{"formula": "bare W(110) as against amorphous SiO2 with 4.1 × 10¹⁴ OH/cm²", "case": "initial uptake of bis(cyclopentadienyl)dimethylhafnium after the inhibitor 3-hexyne (100 Pa; a layer with a one-molecule gap in each cell wherever it stays), precursor pressure at the surface 10 Pa", "xc": "transition-state theory on rev-vdW-DF2//r2SCAN+rVV10 (no better than guessing on published processes)", "remark": "this method missed its lab check on sticking probabilities; first steps on ideal surfaces, not a film's selectivity; one patch of a glass that a learned potential made; the slab has a lower form; this approach missed its lab check on selectivity; uptake on W(110) is rough", "log10 of the uptake rate on W(110) over that on SiO2 (150 °C)": -31.4, "log10 of the uptake rate on W(110) over that on SiO2 (250 °C)": -27.3}